Computed values

hybrid DFT (HSE06) gives C₁₄H₂₀Cl₂N₂Na₂O₇S₂ (space group #5) a calculated electronic band gap of a single layer of 4.77 eV. r2SCAN+rVV10 gives HgGaSeBr (space group P3m1) a calculated electronic band gap of a single layer of 1.04 eV and a calculated Eg,dir (monolayer) of 1.74 eV.